Calculated properties

Al0.625Ga0.375N/In0.3125Al0.6875N on GaN(0001) was studied in HSE06 with spin–orbit coupling, where its electron barrier from the first layer into the second equals -0.978 eV, its computed first layer's gap equals 4.31 eV and its computed second layer's gap equals 2.91 eV.